Computed values

Formula & System & Method & Remark & ΔE$_{B}$(In 1s, initial state) with respect to the pristine-film In average [eV] & Initial-state In 1s core-level binding energy shift relative to the same atom in the defect-free structure [eV] \\
\hline
amorphous InGaZnO$_{4}$ cooled from the melt at 270 K/ps & In atom (bonded to 6 O; 3.48 Å from the defect) at interstitial H (charge +1; as a hydroxyl; nearest metals Zn at 2.6 Å, Ga at 2.7 Å, In at 2.7 Å, Zn at 2.7 Å and Zn at 2.8 Å) & DFT-r2SCAN & not checked against measurements; a learned potential made the glass; without the cell's charged background, about 0.2 eV higher per unit of positive charge; with the core hole its sign may differ & 0.13 & 0.04 \\